Computed values

PBEsol predicts that wurtzite GaN with B on 4.17% of the cation sites ((0001) film at +1% biaxial strain, one quasi-random Ga46B2N48 cell) (remark: not checked against measurements) has a squared thickness-mode coupling factor k_t² of 1.8 %.

RPBE//rev-vdW-DF2 gives the reaction cyclo[CH(SiI2)CHCHCHCH]* → cyclo[CH(SiI)CHCHCHCH]* + I* on Si-terminated Mo3Si(110) (remark: not checked against measurements) a ΔE of reaction with adsorbates at infinite separation of 0.04 eV.

r2SCAN predicts that the Al(i) defect in copper dialuminide (CuAl2) (I4/mcm) (remark: not checked against measurements; its lowest form is Al on Cu's site plus Cu interstitial) has an effective defect formation energy in the stoichiometric compound at 300 °C of 1.56 eV and a pair binding energy (energy released on pairing) for Al on Cu's site and Cu interstitial of 0.35 eV.

r2SCAN predicts that the Σ11(113)[1-10] STGB in bcc Ta (remark: not checked against measurements) has a work of separation W_sep to relaxed, clean crystal surfaces of 4.47 J m-2 and an energy per unit area to cleave the defect-free crystal along the boundary planes of 5.83 J m-2.

r2SCAN with a full core hole gives an O atom (neighbours Ga at 1.84 Å (which has 4 O), In at 2.19 Å (6 O), In at 2.28 Å (6 O), Zn at 2.35 Å (5 O); 2.68 Å from the defect) at an O vacancy (charge +2; the missing O was bonded to 2 In and 1 Zn; nearest metals Zn at 2.2 Å, In at 2.3 Å, In at 2.7 Å, Zn at 3.2 Å and In at 3.3 Å) in amorphous In-Ga-Zn oxide (In:Ga:Zn = 5:1:3) (1 eV broadening, energy scale calibrated to ZnO's measured peak) (remark: not checked against measurements; a learned potential made the glass) an O K-edge XANES peak height (absolute cross section, peak 1 of 2) of 1.45 Mb and an O K-edge XAS peak cross-section (peak 2 of 2) of 0.66 Mb.

r2SCAN+rVV10 predicts that HfO2 (amorphous, initially bare) after 2-for-1 substitution of Br for O at 2.5 O sites per square nanometer (1.20 nm² surface cell) (remark: a rebuilt layer, which a real surface needn't reach; one patch of a glass that a learned potential made) has a broken back-bond count per simulation cell of 1.

scalar-relativistic CCSD(T) predicts that a free pair of neutral phosphorus and rubidium atoms (state: lowest found, energy reference: free atoms) (remark: not checked against measurements) has an energy relative to the separated atoms at R = 0.2 Å of 10373.1 eV, an energy relative to the separated atoms at R = 0.25 Å of 6391.3 eV, an energy relative to the separated atoms at R = 0.3 Å of 4159.3 eV, an energy relative to the separated atoms at R = 0.35 Å of 2855.7 eV, an energy relative to the separated atoms at R = 0.4 Å of 2055.5 eV and an energy relative to the separated atoms at R = 0.45 Å of 1526.9 eV.

r2SCAN+rVV10 gives a single Ru adatom on a 1-ML pseudomorphic W overlayer on Mo(110) (remark: the added element's arrangement is assumed) a closest W separation at the energetically most favourable adsorption site of 2.40 angstrom, a vertical adatom height in the most favourable adsorption site, referenced to the clean surface's outermost atom of 1.79 angstrom, a Bader charge at the most stable site of -0.63 e and a magnitude of the adatom's Hirshfeld magnetic moment (spin only) at the lowest-energy site of 0.00 Bohr magnetons.

r2SCAN+rVV10 predicts that the reaction C4H12NOSi* + H* → C4H13NOSi at a full inhibitor layer of bis(dimethylamino)dimethylsilane (bound by SiMe2(NMe2)2 + H* → SiC4H12N* + C2H7N; 2.1 per nm²) on a-SiO2 with a surface OH coverage of 4.1 per nm² (1.45 nm² supercell) (remark: this method missed its lab check on layers' densities and losses; a lower path may exist; one patch of a glass that a learned potential made; the products lie above the transition state; the slab has a lower form) has a ΔE‡ of 1.70 eV.

LAK ΔSCF on r2SCAN geometries predicts that the O atom (of those within 4 Å) whose 1s level changes most at an O vacancy (charge +2) in a-In–Ga–Zn–O with cation ratio In:Ga:Zn = 1:3:6 (remark: not checked against measurements; a learned potential made the glass; without the cell's charged background, about 0.2 eV higher per unit of positive charge; some sites aren't minima in HSE06; some sites include a lasting rearrangement of the glass) has an average O 1s binding energy shift of 17 sites with respect to the O average in the defect-free film of 0.16 eV, an O 1s binding energy minus its mean over O atoms in the defect-free film, lowest of 17 sites of -0.89 eV, an E_b(O 1s, highest of 17 sites) − E_b(O 1s, defect-free film mean) of 0.87 eV, a ΔBE(O 1s) vs. the defect-free film's O mean, avg. of the 3 sites bonded to 2 Ga + 1 Zn of 0.26 eV, an O 1s BE shift vs. the defect-free film's O mean (average of the 3 sites with 1 In, 1 Ga, and 1 Zn nearest neighbors) of 0.06 eV and an O 1s BE shift vs. the defect-free film's O mean (average of the 4 sites with 1 In, 1 Ga, and 2 Zn nearest neighbors) of 0.41 eV.

r2SCAN predicts that Nb substituting for Ru at the I2 intrinsic stacking fault on (0001) in ruthenium (Ru) (P6_3/mmc) (remark: this method missed its lab check) has a change in fault energy per 1% of sites, estimated for a dilute random solid solution of -13.2 mJ/m².

r2SCAN+rVV10 gives polar orthorhombic (Pca21) Hf0.5Zr0.5O2 with Te on 6.25% of the cation sites (relaxed lattice parameters and positions (zero stress), one Hf15Zr15Te2O64 SQS, no configurational averaging) a mass per unit volume of 8.168 g cm⁻³ and an effective IR-active phonon frequency of 304 cm⁻¹.